First-principles data

In2GaAl3P6 (Cm), -2% axial strain in the [010] direction by PET-OMat-S (machine-learned potential) → E_strain 3.131 meV per atom, uniaxial tensile stress (negative in compression) -2.230 GPa
LiScTe4 (P21/c), sheared by +2.25% between the [010] and [001] axes by LDA → E_strain 0.643 meV per atom, shear stress 0.360 GPa
SrPbTi2O6 (I-42m), +1.5% isotropic strain within the (110) plane by SevenNet-0 (machine-learned potential) → E_strain -4.725 meV per atom, direction-averaged in-plane stress σ_ip (positive for tension) 0.926 GPa
ThCoGa4 (Cmcm), -1.5% axial strain in the [001] direction by PET-OMat-S (machine-learned potential) → E_strain 1.318 meV per atom, uniaxial tensile stress (negative in compression) -1.583 GPa
WMo5N6 (C2/m), -2% axial strain in the [010] direction by PET-OMAD-S (machine-learned potential) → E_strain 5.298 meV per atom, uniaxial tensile stress (negative in compression) -8.935 GPa
TiF2Br2 (Cmmm), +1.6% isotropic strain within the (010) plane by optB88-vdW → E_strain 5.910 meV per atom, direction-averaged in-plane stress σ_ip (positive for tension) 2.339 GPa
sodium tetrafluoroaurate (I4/mcm), +2% biaxial (110) strain at constant perpendicular cell length by PBE → E_strain 2.315 meV per atom, direction-averaged in-plane stress σ_ip (positive for tension) 1.247 GPa
TiSiC2 (P3m1), +3% isotropic strain within the (0001) plane by PBEsol → E_strain 23.07 meV per atom, direction-averaged in-plane stress σ_ip (positive for tension) 10.16 GPa
ordered InP0.6Sb0.4 (Cm), +3.6% isotropic strain within the (001) plane by PBEsol → E_strain 19.17 meV per atom, direction-averaged in-plane stress σ_ip (positive for tension) 2.857 GPa
ordered Ga0.5Al0.5P (P-4m2), +1.5% isotropic strain within the (001) plane by RPBE → E_strain 3.739 meV per atom, direction-averaged in-plane stress σ_ip (positive for tension) 1.820 GPa
SiO2 (Ima2), -3.6% biaxial strain in the (001) plane, other dimensions held by PBEsol → E_strain 15.23 meV per atom, direction-averaged in-plane stress σ_ip (positive for tension) -3.272 GPa
Y3TiO6 (P-62m), +2% biaxial strain in the (0001) plane by r²SCAN (remark: doubtful) → E_strain 6.037 meV per atom